Task: estimate the DFT-r2SCAN result for the 96 O atoms in amorphous InGaZnO4 with a low mass density of 5.53 g cm⁻³ (quenched structure 1, no defects) (remark: not checked against measurements; a learned potential made the glass).
Answer: standard deviation of per-atom O 1s binding-energy shifts in the initial-state approximation 0.38 eV, min. O 1s ΔEB (initial state, vs. mean) -0.75 eV and highest initial-state O 1s core-level shift (CLS) with respect to the atoms' mean binding energy 1.17 eV

Q: What does PBEsol on HSE06 geometries give for the mean line of the regular O atoms inside the amorphous HfO2 in a stack of HfO2 on In-terminated InP(001) (remark: one small model of the interface)?
A: The site-to-site standard deviation of the initial-state O 1s binding energy shift is 0.31 eV.

Task: estimate the DFT-r2SCAN result for the 98 O atoms in amorphous In-Ga-Zn oxide (In:Ga:Zn = 2:2:1) (defect-free, quenched sample 1) (remark: not checked against measurements; a learned potential made the glass).
Answer: standard deviation of per-atom O 1s binding-energy shifts in the initial-state approximation 0.36 eV, min. O 1s ΔEB (initial state, vs. mean) -0.86 eV and highest initial-state O 1s core-level shift (CLS) with respect to the atoms' mean binding energy 1.00 eV

Task: estimate the PBEsol on HSE06 geometries result for the mean line of the regular O atoms inside the amorphous Al2O3 in a stack of a-Al2O3/a-Si3N4 stack (remark: one small model of the interface).
Answer: site-to-site standard deviation of the initial-state O 1s binding energy shift 0.34 eV